Simulation summary

| Crystal | Symmetry | Functional | Remark | ΔE relative to the I4/m configuration [meV/atom] |
|---|---|---|---|---|
| Sr$_{2}$HfSnO$_{6}$ | No. 124 | GGA-PBE | doubtful: it includes the strain energy of another functional's geometry | 5.184 |
| Sr2MgWO6 | P4/mbm | GGA-PBEsol | - | 182.5 |
| Sr2HfZrO6 | P4/mcc | GGA-PBEsol | - | 0.406 |
| Sr$_{2}$TiSnO$_{6}$ | No. 124 | SevenNet-l3i5 (machine-learned potential) | - | 7.436 |
| ordered SrZr$_{0.5}$Ti$_{0.5}$O$_{3}$ | No. 127 | LAK | doubtful: it includes the strain energy of another functional's geometry | 2.933 |
| ordered LaGa$_{0.5}$Al$_{0.5}$O$_{3}$ | No. 127 | PBE+D3(BJ) | doubtful: it includes the strain energy of another functional's geometry | 0.517 |
| Sr2RuSnO6 | P4/mcc | LDA | doubtful: it includes the strain energy of another functional's geometry | -11.02 |
| ordered SrHf$_{0.5}$Ti$_{0.5}$O$_{3}$ | No. 127 | rSCAN | doubtful: it includes the strain energy of another functional's geometry | -0.403 |